Calculations on a loss peak (mostly the antisymmetric N-C stretch of CH2 bonded to C and N) in the infrared difference spectrum (after less before, reacting groups only, field normal to the surface, 20 cm-1 line width) of the step O-SiH2(NEt2)* + H2O → O-SiH2(OH)* + HNEt2 (earlier: SiH2(NEt2)2 binds at O-H and loses NEt2 as HNEt2) on amorphous InGaZnO4 surface with 6.9 OH groups per nm² (cell covering 1.2 square nanometres) with r²SCAN+rVV10 (remark: not checked against measurements; one small patch, and a learned potential made the glass; the product may have lower forms) yield a per-cell reduction in infrared intensity IIR, from peak height as a single-line equivalent of 16 km/mol.
Calculations on a loss peak (mostly the bend of NH bonded to two Si) in the infrared difference spectrum (after less before, reacting groups only, field normal to the surface, 20 cm-1 line width) of the step Ru(dmbd)(CO)3 → Ru(dmbd)(CO)2* + CO (dmbd = 2,3-dimethylbutadiene) on β-Si3N4(0001) with surface densities of 6.0 nm⁻² for NH2 and 6.0 nm⁻² for NH (cell covering 1.5 square nanometres) with r²SCAN+rVV10 (remark: not checked against measurements; the product may have lower forms) yield a per-cell reduction in infrared intensity IIR, from peak height as a single-line equivalent of 25 km/mol.
Calculations on a loss peak (mostly the bend of OH bonded to Hf and Si) in the infrared difference spectrum (after less before, reacting groups only, field normal to the surface, 20 cm-1 line width) of the step O-HfI3* + NH3 → O-HfI2(NH2)* + HI (earlier: HfI4 binds at O-H and loses I as HI) on hydroxylated (101) face of α-cristobalite SiO2 with 4.9 OH nm⁻² present as single silanols (cell covering 1.6 square nanometres) with r²SCAN+rVV10 (remark: not checked against measurements; the product may have lower forms) yield a per-cell reduction in infrared intensity IIR, from peak height as a single-line equivalent of 100 km/mol.